Crystal; Case; Theory; Remark; ¹⁷O principal hyperfine coupling constant (smallest in magnitude) [MHz]; Intermediate-magnitude principal value of the ¹⁷O hyperfine tensor [MHz]; Principal component of A(¹⁷O) with the largest absolute value [MHz]; Core-polarisation term of the isotropic ¹⁷O HFCC [MHz]
m-HfO₂; Hf-site Sc, charge +1, spin 1, about C1 symmetry, nucleus: O with 2 Hf at 2.16 to 2.27 Å and 1 Sc at 2.19 Å, 2.72 Å from the atom with the most spin; DFT-HSE06; a lower, rearranged state exists; 27.4; 35.5; -141; 52.1